| compound | symmetry | theory | result |
|---|---|---|---|
| Sr2MgRhO5 | No. 36 | r²SCAN | total magnetic moment per atom 0.11 μB/atom |
| BaAgAl2 | Cmcm | r²SCAN | Ag–Al nearest-neighbor distance 2.62 angstrom; Ba–Ag nearest-neighbor distance 3.44 angstrom |
| Sr2Eu2SbAsO | No. 107 | r²SCAN+rVV10 | europium site moment 6.63 μB; antimony site moment -0.05 μB; arsenic site moment -0.06 μB; oxygen site moment -0.08 μB |
| FeNi4Cu | No. 47 | r²SCAN | Ni–Cu nearest-neighbor distance 2.48 angstrom; nearest-neighbour Ni–Ni distance 2.48 angstrom; Fe–Ni nearest-neighbor distance 2.49 angstrom |